Simulation summary

Q: What does r2SCAN meta-GGA give for CaLaMg2Ni in P4/mmm, #123?
A: The shear modulus μ is 23.5 GPa, the modulus of elasticity in tension is 59.0 GPa, the Poisson coefficient is 0.26, the D_calc is 3.47 g/cc, the bulk modulus −V(∂P/∂V) is 39.2 GPa and the Ranganathan–Ostoja-Starzewski anisotropy index is 0.87.

Task: estimate the r2SCAN meta-GGA result for LaYInSn in Amm2, #38.
Answer: average Bader charge of La 1.30 e, average Bader charge of Y 1.55 e, average Bader charge of In -1.25 e and average Bader charge of Sn -1.60 e

Task: estimate the r2SCAN meta-GGA result for Sc3AlSe6 in Cmc2_1, #36.
Answer: calculated minimum direct energy gap 1.58 eV

Task: estimate the r2SCAN meta-GGA result for Ca6(Te2O6)(TeO3)2Br4 in C2/m, #12.
Answer: calculated band gap 4.1 eV